GeSi2 (P-3m1)
functional: WC
computed minimum direct energy gap: 1.107 eV

Li3Ti3Ir3SnSi2 (Imm2), +1.5% (100) biaxial strain
functional: rev-vdW-DF2
computed minimum direct energy gap: 1.069 eV

geikielite (MgTiO3) (R-3)
functional: DD-r2SCANH
computed minimum direct energy gap: 5.986 eV
experiment: band gap = 3.7 eV (298 K)

Rb2LiRhBr6 (P-3m1), +1% uniaxial strain along [11-20]
functional: DD-r2SCANH
computed minimum direct energy gap: 4.336 eV